HSE06 run on Zr3Co4Ge4 in C2/m finished: near-Fermi-level density of states (DOS, window half-width ≈ 0.4 eV) = 0.390 states/eV per atom
PBEsol run on α-TiAu, Cu atom occupying an Au lattice site, 1 in every 16 substituted finished: near-Fermi-level density of states (DOS, window half-width ≈ 0.4 eV) = 0.592 states/eV per atom
r2SCAN run on PtTa2Se6, Mo atom occupying a Ta lattice site in a sheet, 1 in every 6 substituted finished: near-Fermi-level density of states (DOS, window half-width ≈ 0.4 eV) = 0.196 states/eV per atom
r2SCAN+SOC run on Au13Cu3 in Amm2, no. 38, neutral vacancy on the Cu sublattice (next to 10 Au and 2 Cu), 32-atom simulation cell finished: near-Fermi-level density of states (DOS, window half-width ≈ 0.4 eV) = 0.284 states/eV per atom
HSE06 run on trigonal BaSi2 in P-3m1, Na substituting for Ba, 16.7% Na finished: near-Fermi-level density of states (DOS, window half-width ≈ 0.4 eV) = 0.212 states/eV per atom
PBEsol run on TiTaW14 in Cmmm, no. 65, neutral vacancy on the W sublattice (site 3 of 6), 32-atom simulation cell finished: near-Fermi-level density of states (DOS, window half-width ≈ 0.4 eV) = 0.529 states/eV per atom
HSE06 run on Y3AlN in Pm-3m, Ge substituting for Al, 1 in 7 finished: near-Fermi-level density of states (DOS, window half-width ≈ 0.4 eV) = 0.359 states/eV per atom
PBEsol run on PdPt2Sb2 in R-3m, Ga substituting for Sb, 1 in 14 finished: near-Fermi-level density of states (DOS, window half-width ≈ 0.4 eV) = 0.396 states/eV per atom
PBEsol run on ScZnGa5 in P4/mmm, no. 123, neutral B interstitial, 28-atom simulation cell finished: near-Fermi-level density of states (DOS, window half-width ≈ 0.4 eV) = 0.360 states/eV per atom
PBEsol run on WAlO4 in Cmmm, B substituting for O (next to 1 Al and 2 W), 25% B finished: near-Fermi-level density of states (DOS, window half-width ≈ 0.4 eV) = 0.395 states/eV per atom
optB88-vdW run on ZrWMo2S8 in P-6m2 (remark: doubtful: the cell's symmetry or starting geometry may have kept it from a lower structure) finished: near-Fermi-level density of states (DOS, window half-width ≈ 0.4 eV) = 0.142 states/eV per atom
LDA run on B1 yttrium monoselenide, neutral vacancy on the Y sublattice, 32-atom simulation cell finished: near-Fermi-level density of states (DOS, window half-width ≈ 0.4 eV) = 0.475 states/eV per atom
HSE06 run on Mo2IrCo in P4/mmm, no. 123, Ni atom occupying a Co lattice site, 1 in every 8 substituted finished: near-Fermi-level density of states (DOS, window half-width ≈ 0.4 eV) = 0.462 states/eV per atom
PBEsol run on CoPt3 in Pmmm, Zn substituting for Pt (next to 4 Co and 8 Pt), 4.17% Zn finished: near-Fermi-level density of states (DOS, window half-width ≈ 0.4 eV) = 1.203 states/eV per atom, near-EF spin polarization = -27.07 %, net spin magnetic moment per cell = 22.18 Bohr magnetons, maximum site-projected spin moment = 1.963 Bohr magnetons
HSE06 run on Ag2Cu in C2/m, no. 12, In atom occupying an Ag lattice site (site 3 of 3), 1 in every 24 substituted finished: near-Fermi-level density of states (DOS, window half-width ≈ 0.4 eV) = 0.230 states/eV per atom
r2SCAN run on Ti3VSi2Ge2 in Pmmm, no. 47, neutral vacancy on the Si sublattice, 32-atom simulation cell finished: near-Fermi-level density of states (DOS, window half-width ≈ 0.4 eV) = 0.656 states/eV per atom
r2SCAN+SOC run on TiV in P4/nmm, no. 129, Nb atom occupying a Ti lattice site, 1 in every 16 substituted finished: near-Fermi-level density of states (DOS, window half-width ≈ 0.4 eV) = 1.470 states/eV per atom
PBEsol run on Ba4PoI4 in C2/m, no. 12 finished: near-Fermi-level density of states (DOS, window half-width ≈ 0.4 eV) = 0.455 states/eV per atom
SOGGA run on Hf4Se7Te in P3m1, no. 156, neutral Te interstitial, 36-atom simulation cell finished: near-Fermi-level density of states (DOS, window half-width ≈ 0.4 eV) = 0.204 states/eV per atom
rVV10 run on Hf2TaSe3Te3 in P3m1, no. 156, neutral Te interstitial, 36-atom simulation cell (remark: doubtful: a reported test of magnetic order or of stability may not show what is said of it) finished: near-Fermi-level density of states (DOS, window half-width ≈ 0.4 eV) = 0.344 states/eV per atom
LDA run on Zr4C3O in Cmmm, no. 65, neutral vacancy on the O sublattice, 32-atom simulation cell finished: near-Fermi-level density of states (DOS, window half-width ≈ 0.4 eV) = 0.265 states/eV per atom
r2SCAN+D3(BJ) run on LaAg2SnGe in I4mm, no. 107 finished: near-Fermi-level density of states (DOS, window half-width ≈ 0.4 eV) = 0.260 states/eV per atom
PBEsol run on pyrochlore Y2Mo2O7, Sr atom occupying an Y lattice site, 1 in every 8 substituted finished: near-Fermi-level density of states (DOS, window half-width ≈ 0.4 eV) = 0.321 states/eV per atom, near-EF spin polarization = 77.79 %, net spin magnetic moment per cell = 15 Bohr magnetons, maximum site-projected spin moment = 1.212 Bohr magnetons
r2SCAN+SOC run on rocksalt tantalum monocarbide finished: near-Fermi-level density of states (DOS, window half-width ≈ 0.4 eV) = 0.301 states/eV per atom